Computed values

rhenium ditelluride (ReTe2) (R3m) was studied in MACE-MPA-0 (machine-learned potential) (remark: doubtful: it includes the strain energy of another functional's geometry), where its formation energy equals 0.2 eV per atom.

Within GGA-PBEsol, NbMoN2 (P-6m2) is found to have a formation energy of -0.8 eV per atom.

Within SCAN, AlB7P8 (Pmm2) (remark: doubtful: it includes the strain energy of another functional's geometry) is found to have a formation energy of 0.1 eV per atom.

In2GaAlSe6 (R3) was studied in GGA-PBE, where its formation energy equals -0.5 eV per atom.

Cd6ZnSeTe6 (Cm) was studied in WC (remark: doubtful: it includes the strain energy of another functional's geometry), where its formation energy equals -0.4 eV per atom.

Within RPBE, Ta2NbN3 (P3) (remark: doubtful: it includes the strain energy of another functional's geometry) is found to have a formation energy of -1.2 eV per atom.

cupric oxide (CuO) (P4_2/mmc) was studied in GGA-PBEsol, where its formation energy equals -0.6 eV per atom. As measured, CuO (C2/c) has a formation enthalpy of -155.85 kJ/mol (298 K).

Within rev-vdW-DF2, HgSnNP (P-6m2) is found to have a formation energy of 1.2 eV per atom.

Ag2PdSn (Pm) was studied in GGA-PBEsol, where its formation energy equals -0.2 eV per atom.

Within GGA-PBEsol, Ba2BiTaO6 (P4/mmm) is found to have a formation energy of -2.5 eV per atom.

Within PET-OMat-S (machine-learned potential), rubidium tin bromide (RbSnBr3) (Pm-3m) is found to have a formation energy of -1.3 eV per atom.

Within PET-MAD-S 1.6 (machine-learned potential), Ti3W2Al11 (P4mm) is found to have a formation energy of -0.3 eV per atom.

Within WC, Al3InN4 (Amm2) (Imm2 ordering) (remark: doubtful: it includes the strain energy of another functional's geometry) is found to have a formation energy of -1.0 eV per atom.

Within PET-MAD-S 1.6 (machine-learned potential), Cd2SSe (P3m1) is found to have a formation energy of -0.8 eV per atom.

TaSiC2 (P3m1) was studied in MACE-MPA-0 (machine-learned potential), where its formation energy equals 0.0 eV per atom.

TaCoW2 (F-43m) was studied in SevenNet-0 (machine-learned potential) (remark: not the ground state), where its formation energy equals -0.1 eV per atom.

RuAg (P6_3/mmc) was studied in MACE-MPA-0 (machine-learned potential), where its formation energy equals 0.5 eV per atom.

Within PET-OMAD-S+D3(BJ) (machine-learned potential), Ga2Al4AsPSb4 (P3m1) is found to have a formation energy of -0.1 eV per atom.

Within PW91, Ta3FeS6 (P6322) (spins ferromagnetic) (remark: doubtful: it includes the strain energy of another functional's geometry) is found to have a formation energy of -1.0 eV per atom.

Within LDA, AlBN2 (P-3m1) (remark: doubtful: it includes the strain energy of another functional's geometry) is found to have a formation energy of -0.9 eV per atom.

Within SevenNet-0 (machine-learned potential), B2NSb (P3m1) (remark: doubtful: it includes the strain energy of another functional's geometry) is found to have a formation energy of 0.5 eV per atom.

W2MoHfSi5 (Cm) was studied in rev-vdW-DF2 (remark: doubtful: it includes the strain energy of another functional's geometry), where its formation energy equals -0.2 eV per atom.

Within MACE-MPA-0 (machine-learned potential), CTiO4 (F-43m) is found to have a formation energy of -2.1 eV per atom.

Within GGA-PBEsol, Sr2ZrTiO6 (P4/mmm) is found to have a formation energy of -3.3 eV per atom.

cesium lead bromide (CsPbBr3) (Amm2) was studied in GGA-PBEsol, where its formation energy equals -1.4 eV per atom.

Within GGA-PBE, BaAl2HfO6 (R32) (remark: doubtful: it includes the strain energy of another functional's geometry) is found to have a formation energy of -2.8 eV per atom.

In3PAs2 (P3m1) was studied in GGA-PBE (remark: doubtful: it includes the strain energy of another functional's geometry), where its formation energy equals -0.2 eV per atom.

TaW2 (I4/mmm) was studied in GGA-PBEsol, where its formation energy equals -0.1 eV per atom.

GeSi5C5Sn (Pm) was studied in r²SCAN (remark: doubtful: it includes the strain energy of another functional's geometry), where its formation energy equals 0.2 eV per atom.

AgAlHf2O6 (P4/mmm) was studied in GGA-PBE (remark: doubtful), where its formation energy equals -2.0 eV per atom.

In2GaBTe6 (P-6m2) was studied in MACE-MPA-0 (machine-learned potential), where its formation energy equals 0.1 eV per atom.

Within rVV10, RuBi2 (Pnnm) (remark: doubtful: it includes the strain energy of another functional's geometry) is found to have a formation energy of 0.2 eV per atom.